Calculated properties

compound & symmetry & case & method & result \\
\hline
BaBi$_{2}$SSr$_{3}$ & I4mm & - & r²SCAN & m$_{e}$* 0.12 mₑ \\
In$_{2}$Ir$_{2}$Sr & Fmmm & - & DFT-LDA & calculated bandgap energy 0.00 eV \\
(110) InMnTi$_{2}$ surface & P4/mmm & 6.4-Å-thick slab & r2SCAN+rVV10 & specific surface energy 2.09 J m⁻² \\
Al8P5Bi2As & Pm & - & GGA-PBEsol & formation energy -0.32 eV per atom \\
CN$_{3}$Ta$_{4}$ & P$\bar{6}$m2 & - & r2SCAN+SOC & formation energy -1.09 eV per atom \\
wurtzstannite copper zinc tin sulfide & - & - & HSE & calculated bandgap energy 1.27 eV \\
rhombohedral lanthanum gallium oxide & - & - & MACE-MPA-0 (machine-learned potential) & formation energy -2.84 eV per atom \\
Hf2Co3Ge & P63/mmc & (10-10) surface, 8.6 Å film & HSE & DOS within ~0.2 eV of E$_{F}$ 0.581 states/eV per atom \\